a free-standing (100) film of 4 cation layers cut from polar orthorhombic (Pca21) ZrO2, polar axis c, with 2 H2O taken up on each face per 26 Å² cell by PBEsol on r2SCAN+rVV10 geometries (remark: the same calculation in r2SCAN+rVV10 missed its lab check) => surface energy γ (mean of both faces, relative to the crystal and free H2O at 0 K) -0.2 J/m², binding energy per adsorbed H2O relative to the pristine film (negative for favorable binding) -1.581 eV
addition MoOF4(g) + BCl3(g) → Mo(BCl2O)ClF4(g) by transition-state theory with Eckart tunneling on r2SCAN-D4//ωB97X-D3(BJ) (remark: not checked against measurements; may be far slower at low pressure) => log10 of the high-pressure-limit rate constant (cm³ molecule⁻¹ s⁻¹) at 100 °C -22.7, log10 of the high-pressure-limit rate constant (cm³ molecule⁻¹ s⁻¹) at 200 °C -21.0, log10 of the high-pressure-limit rate constant (cm³ molecule⁻¹ s⁻¹) at 300 °C -19.8, log10 of the high-pressure-limit rate constant (cm³ molecule⁻¹ s⁻¹) at 400 °C -19.0
fluorinated monoclinic ZrO2(-111), with 18.0 F per nm², reaction ZrCl3* + F* → Zr vacancy + ZrFCl3(g) at a top Zr atom (originally bonded to already come out onto the surface, 6.4 Å from its site, and has 6 F), in a rebuilt form of the surface, 1.33 nm² cell by rev-vdW-DF2//r2SCAN+rVV10 (remark: not checked against measurements; the surface has many rebuilt forms, and lower ones may exist; the surface is metastable, as it has a lower form) => etch product desorption energy 1.90 eV
SiO2 (amorphous, Si:OH = 6:1, model formula Si36O75H6), one CH4 molecule, permeation bottleneck of one glass cell, within a ring comprising 10 silicon and 10 oxygen atoms, nearest atom of the undisturbed matrix 0.72 Å from the centre, shortest contact 1.77 Å, H to H by r2SCAN on r2SCAN+rVV10 geometries (remark: not checked against measurements; the glass is a bond-switching model) => permeation barrier (highest point on the lowest-barrier path through the glass, relative to the free gas) 2.40 eV, energy barrier for diffusion along the easiest path through the glass (highest point minus lowest-energy site) 2.48 eV